Simulation summary

2H-tungsten diselenide, Ru interstitial; r²SCAN+rVV10; Bader charge of the Ru atom in charge state +2 0.52 e; Bader charge of the Ru atom in charge state +1 0.34 e; Bader charge of the Ru atom in charge state -1 0.06 e; Bader charge of the Ru atom in charge state -2 -0.03 e
3C-silicon carbide, Ru interstitial; DFT-r2SCAN (remark: this charge state isn't settled); Bader charge of the Ru atom in charge state -1 -1.01 e